Simulation summary

Calculations on antipolar orthorhombic (Pbca) Hf0.5Zr0.5O2 doped with 6.25 cat.% Lu, charge-compensated by oxygen vacancies on 1.56% of the O sites (in-plane lattice fixed to the polar phase's (111) plane at -2% biaxial strain, most stable orientation of this phase, one Hf15Zr15Lu2O63 special quasirandom structure) with r²SCAN+rVV10 yield an effective coordination number of Lu of 6.4, a mean bond length of Lu of 2.198 Å, an effective coordination number of Hf of 6.8, a mean bond length of Hf of 2.119 Å, an effective coordination number of Zr of 6.7 and a mean bond length of Zr of 2.131 Å.